GFN1-xTB (tight binding) predicts that Pb4SSe3 (I4/mmm, tetragonal) (+2.25% uniaxial strain parallel to [001]) has a total energy per atom referenced to zero strain of 10.84 meV per atom and a stress along the uniaxial loading direction (positive for tension) of 5.828 GPa.
PET-OMat-S (machine-learned potential) gives Nb2W2As3P5 (Cm, monoclinic) (+2% uniaxial strain parallel to [010]) a total energy per atom referenced to zero strain of 4.108 meV per atom and a stress along the uniaxial loading direction (positive for tension) of 3.754 GPa.